compound & space group & theory & remark & thermoelectric power of the undoped crystal at 900 K with density-of-states scattering [uV/K] \\
\hline
Sr₆Cu(CN₂)₂N₃ & P2₁/c & r2SCAN + spin-orbit coupling & The undoped crystal's own electrons and holes change the coefficient by 10 μV/K or more up to 10¹⁸ per cm³ at 900 K, and the second set's often at heavier doping and lower temperature too. Those values hang on the gap, and on giving electrons and holes the same relaxation time. r2SCAN usually makes a gap too narrow. HSE06 gives these bands a gap of 2.31 eV; The holes are so heavy that they may hop rather than move in bands, which the calculation assumes & -854 \\